Calculated properties

According to r2SCAN+rVV10, the reaction O-SiHCl2* + H2O2 → O-SiHCl(OOH)* + HCl (co-reactant's ligand exchange; following O-H* + SiHCl3 → O-SiHCl2* + HCl; the grafted Si is bonded to one O of the surface) on α-cristobalite SiO2(101) with 4.9 single silanols per nm² (1.63 nm² cell) has a TS bond length of the new Si-O bond of 1.76 Å, a TS bond length of the new H-O bond of 1.37 Å, a TS bond length of the new H-Cl bond of 2.00 Å, a transition-state O-H bond length, shorter of the two bonds broken of 1.00 Å, a transition-state O-H bond length, longer of the two bonds broken of 1.09 Å and a saddle-point distance R(Si···Cl) of the bond broken in the reaction of 2.69 Å.
At the r2SCAN+rVV10 level, the etch step (*Ge)(*GeH)(*Si)Si(OH) + H2O(g) + H2O(g) → (*Ge)(*Si)Si(OH)2 + *GeH2 + H2O(g) (H2O breaking the Si-Ge dimer bond, with a second H2O as the proton's relay) on hydrogen-passivated Si0.5Ge0.5(100)-2×1 surface with a single H bonded to every dimer atom (1.22 nm² surface cell, reaction at Si breaking its 2.46 Å bond, initial-state bond distances 1.66 Å (O), 2.36 Å (Si), 2.40 Å (Ge) and 2.46 Å (Ge)) (remark: one random arrangement of the alloy; the saddle may be that of another motion) shows a Si-O distance at the transition state (a bond that the reaction forms) of 1.79 Å, a O-H distance at the transition state (a bond that the reaction forms) of 1.40 Å, a Ge-H distance at the transition state (a bond that the reaction forms) of 2.45 Å, an O···H distance in the TS, shorter of the two bonds that break of 0.98 Å, a transition-state O-H bond length, longer of the two bonds broken of 1.07 Å and a silicon–germanium separation in the transition state for the bond that breaks of 3.58 Å.